Simulation summary

YScIn₂N₄ (Cm) by DFT-r2SCAN → mean separation ⟨d⟩ between indium and its 6 closest neighbors 2.350 Å